Calculated properties

La<sub>4</sub>Au<sub>2</sub>O [I4/mmm, #139] | DFT (PBEsol) | bulk modulus B<sub>0</sub>: 75 GPa
Si7C5 [P31m] | DFT (PBEsol) | bulk modulus B<sub>0</sub>: 185 GPa
Sc<sub>2</sub>Au<sub>3</sub>Ag [P4mm, #99] | r2SCAN meta-GGA | bulk modulus B<sub>0</sub>: 122 GPa
Cd<sub>7</sub>S<sub>5</sub>Te<sub>2</sub> [R3m, #160] | DFT (PBEsol) | bulk modulus B<sub>0</sub>: 53 GPa
Mg10GdY [C2/m] | DFT (PBEsol) | bulk modulus B<sub>0</sub>: 39 GPa
Mg<sub>2</sub>NiAu [Fm-3m, #225] | PET-OMat-S (machine-learned potential) | bulk modulus B<sub>0</sub>: 86 GPa
Ga<sub>4</sub>GeAs<sub>2</sub>Se [I-42m, #121] | SevenNet-0 (machine-learned potential) | bulk modulus B<sub>0</sub>: 47 GPa
ZrTiPSe2 [P2/m] | HSE06+D3(BJ) | bulk modulus B<sub>0</sub>: 67 GPa
Cd2SnSeS3 [Cm] | DFT (PBEsol) | bulk modulus B<sub>0</sub>: 27 GPa
SiSn [I2<sub>1</sub>2<sub>1</sub>2<sub>1</sub>, #24] | PET-OMAD-S (machine-learned potential) | bulk modulus B<sub>0</sub>: 58 GPa
ScNi<sub>2</sub>Si<sub>2</sub> [I4/mmm, #139] | DFT (PBEsol) | bulk modulus B<sub>0</sub>: 156 GPa
NiNbAl<sub>2</sub> [P4/mmm, #123] | DFT (PBEsol) | bulk modulus B<sub>0</sub>: 160 GPa
Ti3Ge [Pm-3n] | r2SCAN meta-GGA | bulk modulus B<sub>0</sub>: 133 GPa
TaIrAu [Imm2, #44] | DFT (PBEsol) | bulk modulus B<sub>0</sub>: 258 GPa
SbNO [I2<sub>1</sub>2<sub>1</sub>2<sub>1</sub>, #24] | PET-OMAD-S (machine-learned potential) | bulk modulus B<sub>0</sub>: 21 GPa
ScAlO3 [P21/m] | PET-OMAD-S (machine-learned potential) | bulk modulus B<sub>0</sub>: 150 GPa; vs observed: ScAlO3 (GdFeO3-type perovskite, Pnma): bulk modulus = 218 GPa (isothermal, from high-pressure compression)
TaWMoP<sub>3</sub> [R3, #146] | DFT (PBEsol) | bulk modulus B<sub>0</sub>: 235 GPa
Ta<sub>7</sub>Mo [P4/mmm, #123] | EAM (force field) | bulk modulus B<sub>0</sub>: 198 GPa
Ta<sub>3</sub>Co<sub>4</sub>Rh [Cmmm, #65] | DFT (PBEsol) | bulk modulus B<sub>0</sub>: 259 GPa
SrTl<sub>2</sub>Sb<sub>2</sub> [R-3m, #166] | PET-OMat-S (machine-learned potential) | bulk modulus B<sub>0</sub>: 28 GPa
Sc2AgZn [Cmcm] | DFT (PBEsol) | bulk modulus B<sub>0</sub>: 86 GPa
Co2Pt2IrAl [P4mm] | DFT (PBEsol) | bulk modulus B<sub>0</sub>: 242 GPa
Zr<sub>6</sub>In<sub>3</sub>C<sub>2</sub>As [Cm, #8] | DFT (PBEsol) | bulk modulus B<sub>0</sub>: 111 GPa
Zn4SeTe3 [I-42m] | DFT (PBEsol) | bulk modulus B<sub>0</sub>: 53 GPa
BaCo2C2 [I4/mmm] | HSE06 hybrid DFT | bulk modulus B<sub>0</sub>: 142 GPa
InAl<sub>4</sub>Sb<sub>5</sub> [I-4, #82] | DFT (PBEsol) | bulk modulus B<sub>0</sub>: 51 GPa
MgZrCo [Cmcm, #63] | EAM (force field) (remark: doubtful: it relaxed to a cell whose proportions differ from the given one's by over 8%) | bulk modulus B<sub>0</sub>: 100 GPa
Ca<sub>2</sub>PbBr<sub>6</sub> [C2/m, #12] | HSE06+D3(BJ) | bulk modulus B<sub>0</sub>: 19 GPa
Sn<sub>3</sub>PbS<sub>8</sub> [R-3, #148] | PET-OMat-S (machine-learned potential) | bulk modulus B<sub>0</sub>: 39 GPa
Zn<sub>5</sub>SeTe<sub>4</sub> [Imm2, #44] | Stillinger-Weber (force field) | bulk modulus B<sub>0</sub>: 61 GPa
CaSnS2 [P4/mmm] | vdW-DF3-opt2 | bulk modulus B<sub>0</sub>: 60 GPa
MgSc<sub>3</sub>Co<sub>2</sub> [P4/mmm, #123] | r2SCAN meta-GGA | bulk modulus B<sub>0</sub>: 72 GPa